First-principles data

BiO₇SbTe₂ (C2, monoclinic); hybrid DFT (HSE06); calculated band gap 3.7 eV
PtSe₆SnV (Cm, monoclinic), spins alternating (110) planes; rVV10; calculated band gap 0.0 eV
BaTiAs2O8 (P-3), +3% biaxial strain in the (0001) plane; ωB97X; calculated band gap 9.6 eV
BeHg₄S₂Se₃ (Imm2, orthorhombic), at 4 GPa; hybrid DFT (HSE06); calculated band gap 0.4 eV
C₂Mo₂N₃Zr₃ (R3m, rhombohedral), at 5 GPa; DFT (r2SCAN); calculated band gap 0.0 eV
Cs2IrF6 (Fm-3m); AM05; calculated band gap 0.0 eV
AgLuSSe (C2/m, monoclinic); hybrid DFT (HSE06); calculated band gap 2.7 eV
VCoNiSi3 (R3m), +2.25% uniaxial strain along [1-100]; WC; calculated band gap 0.0 eV
Y2Ru2O7 (Fd-3m); hybrid DFT (HSE06) (remark: doubtful: the run may have ended in a false, metastable or unconverged electronic or spin state); calculated band gap 0.0 eV
orthorhombic CKNS; r²SCAN+rVV10; calculated band gap 4.4 eV
NSc₂Ti₆ (P3̄m1, trigonal); HSE03; calculated band gap 0.0 eV
P₃SSc₄ (Cmmm, orthorhombic), -0.8% biaxial strain in the (100) plane; vdW-DF-C09; calculated band gap 0.0 eV